First-principles data

formula, symmetry, method, density of states within about 0.2 eV of the Fermi level [states/eV per atom], spin polarisation near the Fermi level [%], largest spin moment on one atom [μB]
tetragonal Sr2NbRuO6, #87, optB86b-vdW, 0.345, -72.59, 0.745